{"compound": "In-Zn-O in the amorphous phase (In:Zn at. ratio 1:1)", "system": "O atom (neighbours Zn at 1.91 Å (which has 4 O), In at 2.15 Å (5 O), In at 2.19 Å (6 O), In at 2.20 Å (6 O)), non-defective cell, melt-quench realization 3", "method": "HSE06 ΔSCF on r2SCAN geometries", "remark": "not checked against measurements; a learned potential made the glass", "O 1s XPS binding energy shift vs. the mean over O atoms in the defect-free film [eV]": 0.25}
{"compound": "neutral K atom interacting with a neutral Ge atom in vacuum", "system": "pair energy minus the sum of the isolated-atom energies, lowest state found", "method": "scalar-relativistic MP2", "remark": "not checked against measurements", "V(r = 1.1 Å) [eV]": 70.90, "V(r = 1.2 Å) [eV]": 47.69, "V(r = 1.3 Å) [eV]": 32.27, "V(r = 1.4 Å) [eV]": 22.08, "V(r = 1.5 Å) [eV]": 15.31, "V(r = 1.6 Å) [eV]": 10.76}
{"compound": "gas-phase DEA reaction WHCl + e⁻ → WH + Cl⁻", "method": "ωB97M-V//ωB97X-D3(BJ)", "remark": "not checked against measurements", "thermodynamic threshold energy at 0 K [eV]": 0.86}
{"compound": "gas-phase diatomic CuCl dissociating to Cu + Cl", "method": "CCSD(T)//ωB97X-D3(BJ)", "remark": "not checked against measurements", "bond cleavage energy at 0 K [eV]": 3.74}
{"compound": "Hf/N-terminated HfN(100) with an adlayer of F atoms", "system": "1.03 nm² surface supercell", "method": "RPBE//rev-vdW-DF2", "remark": "not checked against measurements; the surface itself rearranges; the program warned about an electronic state; may be far too high, as forms that rebuild the surface were set aside", "mean formation energy per adsorbate at 19.5 per nm², against F₂(g) [eV]": -3.78}
{"compound": "layered hexagonal polymorph of Al₀.₇₅Sc₀.₂₅N (kept unbuckled) with calcium on 12.5% of the metal sites and 4.17% of the nitrogen sites vacant for charge balance", "system": "stress-free, Al₃₀Sc₁₂Ca₆N₄₆ SQS supercell, one configuration", "method": "r2SCAN+rVV10", "remark": "the same calculation in HSE06 missed its lab check; an electronic state is unsure", "calculated band gap Eg (counting any defect levels) [eV]": 0.20}
{"compound": "CH₃C(CH₂)C(CH₂)CH₂(ads) → CH₂C(CH₂)C(CH₂)CH₂(ads) + H(ads) on Al-terminated RuAl(100)", "method": "r2SCAN+rVV10//rev-vdW-DF2", "remark": "not checked against measurements", "reaction energy with each species adsorbed separately [eV]": -0.08}
{"compound": "SrBi₃", "space_group": "#221", "system": "structure optimized with r2SCAN", "method": "LAK", "remark": "without dispersion, so weakly bound layers or chains may lie too far apart", "ballistic-limit conductance per cross-sectional area, current crossing the (001) plane [×10¹⁵ S/m²]": 0.574, "ballistic-limit conductance per cross-sectional area, current crossing the (110) plane [×10¹⁵ S/m²]": 0.567, "ballistic-limit conductance per cross-sectional area, current crossing the (111) plane [×10¹⁵ S/m²]": 0.582}
{"compound": "zinc blende BP", "space_group": "#216", "system": "point defect Feᵢ", "method": "r2SCAN with HSE06 band edges", "remark": "a lower state may be missing; such peaks were too low in GaN", "peak photon energy emitted if electron capture by the +1 charge state is radiative [eV]": 1.37}
{"compound": "solid Ga(C5H13N3)H3 (C5H13N3 has SMILES CN(C)C(=N)N(C)C)", "system": "crystal of discrete molecules packed in P21/c, 4 f.u. in the primitive cell", "method": "rev-vdW-DF2", "remark": "this method missed its lab check on differences between like compounds; this functional's sublimation energies depend on the pseudopotentials", "sublimation energy at 0 K without ZPE [kJ mol⁻¹]": 108.7, "enthalpy of sublimation at 298 K, estimated as the static sublimation energy minus 2RT [kJ mol⁻¹]": 103.7, "energy required to separate the crystal into isolated molecules frozen at their crystal geometry [kJ mol⁻¹]": 116.5, "energy change upon gas-phase geometry optimization of a molecule extracted from the crystal [kJ mol⁻¹]": -7.9}
{"compound": "neutral Zr atom interacting with a neutral Pd atom in vacuum", "system": "pair energy minus the sum of the isolated-atom energies, lowest state found", "method": "scalar-relativistic ωB97M-V", "remark": "not checked against measurements", "V(r = 1.3 Å) [eV]": 44.24, "V(r = 1.4 Å) [eV]": 26.55, "V(r = 1.5 Å) [eV]": 15.40, "V(r = 1.6 Å) [eV]": 8.405, "V(r = 1.8 Å) [eV]": 1.399, "V(r = 2 Å) [eV]": -1.135}
{"compound": "4H-SiC", "system": "point defect Coᵢ, 4H polytype, charge 0, spin 1/2, about Cs symmetry, nucleus: Si with 4 C at 1.81 to 1.89 Å, 3.79 Å from the atom with the most spin", "method": "r2SCAN on HSE06 geometries", "remark": "this charge is never the stable one", "integrated spin magnetization in the atom's Voronoi volume [electrons]": 0.009}
{"compound": "Ni/Si-terminated NiSi(010) with one Si atom 5.0 Å below the surface replaced by Cl", "system": "axis convention b < a < c", "method": "rev-vdW-DF2", "perpendicular height of chlorine measured from the outermost atoms of the clean surface [Å]": -4.93, "off-site displacement of Cl [Å]": 0.18, "shortest Cl–Ni distance [Å]": 2.24, "atoms-in-molecules (AIM) charge of chlorine [e]": -0.51, "Δr_max (host atoms) [Å]": 0.17}
{"compound": "InGaZnO4", "space_group": "P2/m", "system": "Al on Ga's site next to interstitial O, Ga and Zn ordered in rows, charge +1, C1 but nearly Cs symmetry, local vibrational mode: the 3rd highest of 3", "method": "r2SCAN", "remark": "may lie within the host's longitudinal optical band", "modal KE fraction (O neighbour, 1.81 Å from defect Al)": 0.23, "KE(defect Al)/KE(mode)": 0.17, "modal KE fraction (O neighbour, 1.80 Å from defect Al)": 0.12, "modal KE fraction (O neighbour, 1.82 Å from defect Al)": 0.10, "fraction of the mode's kinetic energy on a nearby O atom": 0.08}
{"compound": "the gas-phase ion-pair formation e⁻ + BH2(AsH3) → BH(AsH3)⁺ (rearranged) + H⁻ + e⁻", "method": "PBE0-D3(BJ)//ωB97X-D3(BJ)", "remark": "not checked against measurements; the neutral has a lower form", "thermodynamic threshold energy at 0 K [eV]": 9.97}
{"compound": "NH₂/Si(100)-(2×1) with OH and H on opposite ends of each dimer and every OH on the same side of the row", "system": "0.85 intact molecules per nm²", "method": "r2SCAN+rVV10", "remark": "a self-trapped state could be lower; the gap nearly closes, so it's sensitive to the cell and method; at best metastable, as a reacted form is lower in r2SCAN+rVV10; a bond of the surface opens; some Bader basins are ill defined", "adsorbate net charge from Bader analysis [e]": -0.77}
{"compound": "gas-phase DEA reaction SiH₃(OAc) + e⁻ → SiH₂(OAc) + H⁻", "method": "B2GP-PLYP-D3(BJ)//ωB97X-D3(BJ)", "remark": "not checked against measurements", "thermodynamic threshold energy at 0 K [eV]": 3.38}
{"compound": "pristine TiN(100)", "system": "reaction [C2H3O2]* + TiCl4 → Cl* + [C2H3O2]TiCl3* at a full inhibitor layer of acetic acid (bound by AcOH → C2H3O2* + ½ H2; 5.6 per nm²), 1.78 nm² surface unit cell, gas-phase pressure of 10 Pa", "method": "transition-state theory on r2SCAN+rVV10", "remark": "not checked against measurements; an unconfirmed saddle; the adsorbed precursor is ionized, so this holds only at about one per cell; the product can fall back, so it assumes a further step that takes 1 s; with estimated vibrations", "log10 of the net rate per site in s⁻¹ at 150 °C, ignoring competing reactions": -9.8, "log10 of the net rate per site in s⁻¹ at 250 °C, ignoring competing reactions": -10.7, "log10 of the net rate per site in s⁻¹ at 350 °C, ignoring competing reactions": -11.2}
{"compound": "gas-phase formation of Ta(SiHCl₂)F₄ and HF from TaF₅ and SiH₂Cl₂ by silylation", "method": "PBE0-D3(BJ)//ωB97X-D3(BJ)", "remark": "not checked against measurements", "enthalpy change of the reaction at 298 K [kJ mol⁻¹]": 164.9}
{"compound": "Ti-site co-substituted BaTiO₃ perovskite (1 Al + 1 Ta, 8-f.u. cell)", "system": "minimum-energy configuration among those sampled, fully optimized, Cm symmetry, a ≤ b ≤ c in pseudocubic notation", "method": "PBEsol", "remark": "not checked against measurements; the cell is polar, so this may be a frozen ferroelectric's response; includes local shifts around the defects", "ionic polarization calculated from formal charges [μC cm⁻²]": 13.7}
{"compound": "reaction Ru(C6H6)(chd)* → Ru(cyclo[CCHCHCHCHCH])(chd)* + H* on Ru(0001) precovered with 10.1 H per nm²", "system": "1.59 nm² cell, chd: 1,3-cyclohexadiene", "method": "rev-vdW-DF2", "remark": "this method missed its lab check on clean surfaces' barriers; the search may have missed a lower arrangement of the layer", "activation energy (Ea) relative to the adsorbed reactant state [eV]": 0.72, "difference in gas-referenced transition-state energy between the covered and clean surfaces (covered − clean) [eV]": 0.34}
{"compound": "amorphous oxide with a metal composition of In:Ga:Zn = 2:1:2", "system": "O atom (bonded to 1 In, 1 Ga and 1 Zn; 3.86 Å from the defect) at interstitial H (charge -1; as a hydroxyl; nearest metals Zn at 2.5 Å, In at 2.6 Å, Ga at 2.6 Å, Zn at 2.6 Å and Zn at 2.7 Å)", "method": "r2SCAN", "remark": "such values missed their lab check; a learned potential made the glass; it may ionize in a larger cell; metals trap two of the electrons, and in HSE06 such forms are almost never as stable as charge +1", "¹⁷O NMR quadrupolar coupling parameter C_Q [MHz]": 3.08, "asymmetry parameter η of the electric field gradient tensor": 0.14}
{"compound": "Ga-Zn-O in the amorphous phase (Ga:Zn at. ratio 1:1)", "system": "Ga atom (bonded to 4 O; 3.53 Å from the defect) at interstitial H (charge -1; as a hydroxyl; nearest metals Ga at 2.3 Å, Zn at 2.5 Å, Zn at 2.8 Å, Zn at 2.9 Å and Zn at 3.0 Å)", "method": "HSE06 on r2SCAN geometries", "remark": "such values missed their lab check; a learned potential made the glass; metals trap two of the electrons, and in HSE06 such forms are almost never as stable as charge +1; includes a lasting rearrangement of the glass", "gallium-71 quadrupolar coupling C_Q [MHz]": -8.1}
{"compound": "amorphous SiO2 with 4.1 OH per nm²", "system": "bis(2,4-dimethylpentadienyl)ruthenium adsorbed on a full inhibitor layer of acetic acid (bound by AcOH + OH* → C2H3O2* + H2O; 3.4 per nm²), less one molecule per cell,, 1.45 nm² cell", "method": "ωB97M-V//r2SCAN+rVV10", "remark": "not checked against measurements; one patch of a glass that a learned potential made; the slab has a lower form", "molecular ΔE_ads (negative for binding) [eV]": -0.85}
{"compound": "Si₂N₂O", "space_group": "#36", "system": "C(N)-O(N) pair, charge +1, C1 symmetry, atom: the defect's C, with 3 Si as neighbours", "method": "PBEsol at r2SCAN's lattice", "Einstein frequency along the stiffest axis (all other atoms fixed) [cm⁻¹]": 933}
{"compound": "S-for-Sc substitution at the coincidence-type interphase boundary between (111)-oriented Al₃Sc and (0001)-oriented Ti", "system": "A = 0.87 nm² per solute, coincidence lattice of 1:4 surface meshes, azimuthal rotation 0°, Ti strained by -1.6% and -1.6%", "method": "r2SCAN", "remark": "this method missed its lab check; an idealized interface, with no sites tried inside the Ti; the conductor would break within itself first", "effect of solute on work of separation, per solute atom, Rice-Wang (positive = cohesion-enhancing, negative = embrittling), Ti-side fracture surface carrying the solute [eV]": -1.07, "change in work of separation per unit area (solute on the Ti fracture surface) [J/m2]": -0.20}
{"compound": "W(110) with a terrace F coverage of 8.0 nm⁻²", "system": "etch step *WF3 + *F → WF4(g) (the W is an adatom, and takes F from the terrace), surface unit cell of 1.13 nm²", "method": "r2SCAN+rVV10", "remark": "not checked against measurements; a structure isn't fully relaxed", "energy change of reaction through to fully separated products [eV]": 4.94, "energy change on desorption of the gaseous product [eV]": 4.80}
{"compound": "gaseous GeCl3(OiPr)", "system": "name: trichloro(isopropoxy)germane", "method": "B2GP-PLYP-D3(BJ)//ωB97X-D3(BJ)", "remark": "not checked against measurements; the ion is at best metastable", "adiabatic ionization energy (AIE) [eV]": 9.91}
{"compound": "CH₂CCHCCH₂* → CH₂CCHCCH* + H* step on the Si-terminated PtSi(011) slab (axes b < a < c)", "method": "RPBE//rev-vdW-DF2", "activation energy (Ea) relative to the adsorbed reactant state [eV]": 1.50}
{"compound": "reaction Al(iPr-amd)(CH3)2* → Al(CH3)2* + iPr-amd* on Al-terminated θ-CuAl2(001)", "system": "iPr-amd: N,N'-diisopropylacetamidinate", "method": "optB88-vdW//rev-vdW-DF2", "remark": "this method puts whole depositions too far uphill", "reaction energy with each species adsorbed separately [eV]": -0.01}
{"compound": "bare Ru(0001) versus amorphous SiO2 with 4.1 Si-CH3 per nm²", "system": "initial uptake of tricarbonyl(trimethylenemethane)ruthenium after the inhibitor aniline (100 Pa; a full layer wherever it stays), gas-phase precursor at a pressure of 10 Pa", "method": "transition-state theory on rev-vdW-DF2//r2SCAN+rVV10 (no better than guessing on published processes)", "remark": "this method missed its lab check on sticking probabilities; first steps on ideal surfaces, not a film's selectivity; one patch of a glass that a learned potential made; the slab may have a lower form; this approach missed its lab check on selectivity; uptake on Ru(0001) may be too high; uptake on methylated SiO2 is rough", "log10 of the uptake rate on Ru(0001) over that on methylated SiO2 (150 °C)": 19.4, "log10 of the uptake rate on Ru(0001) over that on methylated SiO2 (250 °C)": 16.1, "log10 of the uptake rate on Ru(0001) over that on methylated SiO2 (350 °C)": 13.8}
{"compound": "wurtzite Ga₀.₇₅Sc₀.₂₅N containing 4.17 at.% yttrium relative to total cations", "system": "σ = 0, Ga₃₄Sc₁₂Y₂N₄₈ SQS (one configuration), homogeneous P reversal, wurtzite → h-BN-like → inverted wurtzite", "method": "r2SCAN+rVV10", "V‡ per cation site [Å³]": 23.55, "c/a ratio at the transition state": 1.332, "calculated band gap Eg (at the transition state) [eV]": 1.87}